{"formula": "H-passivated Si(111), one H per top Si", "case": "reaction Si-H* + MoO2Cl2 → Si-MoO2Cl* + HCl (ligand exchange on a hydrogen-ended surface), 1.15 nm² surface cell", "xc": "HSE06-D3(BJ)//r²SCAN+rVV10 with a ωB97M-V cluster correction", "remark": "not checked against measurements", "activation barrier relative to the adsorbed state [eV]": 1.60, "transition state energy with respect to the isolated reactants [eV]": 1.16, "backward barrier from the adsorbed products [eV]": 0.99, "energetic span δE, max(Ej − Ei) with state j after state i, desorption included [eV]": 1.60}
{"formula": "α-cristobalite SiO2(101) with 4.9 single silanols per nm²", "case": "reaction O-Hf(NEt2)3* + NH3 → O-Hf(NH2)(NEt2)2* + HNEt2 (co-reactant's ligand exchange; following O-H* + Hf(NEt2)4 → O-Hf(NEt2)3* + HNEt2; the grafted Hf is bonded to one O and one OH of the surface), 1.63 nm² cell", "xc": "HSE06-D3(BJ)//r²SCAN+rVV10", "remark": "r2SCAN+rVV10 missed its lab check on barriers; a higher saddle may lie on the way; a lower path may exist", "activation barrier relative to the adsorbed state [eV]": 1.11, "transition state energy with respect to the isolated reactants [eV]": 0.45, "backward barrier from the adsorbed products [eV]": 0.53}